DFT results

Within PBEsol, Fe6Ge3SiW2 [I4mm, no. 107] (+1.2% biaxial strain in the (001) plane) is found to have an electronic density of states near the Fermi level (within about 0.4 eV) of 0.666 states/eV per atom, a strain energy Es of 4.334 meV/atom and a mean in-plane normal stress in the tension-positive convention of 4.909 GPa.

Within PBEsol, GeSc4Te3 [Cmmm, no. 65] (P2/m order) is found to have an electronic density of states near the Fermi level (within about 0.4 eV) of 0.477 states/eV per atom and a relative energy vs. Cmmm ordering of 0.000 meV/atom.